First-principles data

[DFT (r2SCAN)] Ge (P43212), -1.5% biaxial strain in the (001) plane: strain energy = 5.225 meV per atom, mean biaxial stress (tension positive) = -2.740 GPa
[vdW-DF2] Rb2AsOF5 (I4mm, no. 107), +0.5% biaxial strain in the (110) plane: strain energy = -0.041 meV per atom, mean biaxial stress (tension positive) = 0.138 GPa
[rigid-ion Morse (force field)] antifluorite lithia, +1% uniaxial strain along [001]: strain energy = 0.282 meV per atom, σ (uniaxial, tension positive) = 1.110 GPa
[PET-OMAD-S (machine-learned potential)] K2NiF4-type barium orthostannate, +0.5% uniaxial strain along [001]: strain energy = 0.180 meV per atom, σ (uniaxial, tension positive) = 0.730 GPa
[SevenNet-0 (machine-learned potential)] CsAuMgTe2 (Cmme), -1.5% biaxial strain in the (010) plane: strain energy = 1.010 meV per atom, mean biaxial stress (tension positive) = -0.278 GPa
[HISS] Ir5Al4Ge (P4/mmm, no. 123), +1% uniaxial strain along [110]: strain energy = 1.350 meV per atom, σ (uniaxial, tension positive) = 3.085 GPa
[DFT (r2SCAN)] Sc2AlN3 (P-3m1, no. 164), -1.5% biaxial strain in the (0001) plane, other dimensions held: strain energy = 9.279 meV per atom, mean biaxial stress (tension positive) = -9.406 GPa
[DFT-PBEsol] AgGa3As2Se2 (P-4m2, no. 115), -1.2% biaxial strain in the (110) plane: strain energy = 1.684 meV per atom, mean biaxial stress (tension positive) = -0.999 GPa
[Stillinger-Weber (force field)] Zn6S5Te (Cm), -1% uniaxial strain along [010]: strain energy = 0.774 meV per atom, σ (uniaxial, tension positive) = -1.139 GPa
[GFN1-xTB (tight binding)] SnGe3 (P-4m2), +1.12% shear strain between [110] and [001]: strain energy = 0.342 meV per atom, τ_shear = 0.359 GPa
[HSE12s+SOC] W8NbMo (P-1), -1.5% biaxial strain in the (001) plane: strain energy = 13.03 meV per atom, mean biaxial stress (tension positive) = -8.855 GPa
[DFT-PBEsol] B3 aluminium phosphide, +1.2% uniaxial strain along [111]: strain energy = 1.307 meV per atom, σ (uniaxial, tension positive) = 1.748 GPa
[MACE-MPA-0 (machine-learned potential)] Cs3TaS2Se2 (Fmm2, no. 42), +2% biaxial strain in the (001) plane: strain energy = 3.045 meV per atom, mean biaxial stress (tension positive) = 0.582 GPa
[DFT-PBEsol] Mg2Zn3Se4Te (R3m, no. 160), -2.4% uniaxial strain along [1-100]: strain energy = 2.674 meV per atom, σ (uniaxial, tension positive) = -1.415 GPa
[rigid-ion Morse (force field)] rutile germania, +1.5% shear strain between [001] and [110]: strain energy = 1.116 meV per atom, τ_shear = 2.536 GPa
[DFT (r2SCAN)] cubic boron phosphide, +3% shear strain between [110] and [001]: strain energy = 6.470 meV per atom, τ_shear = 5.920 GPa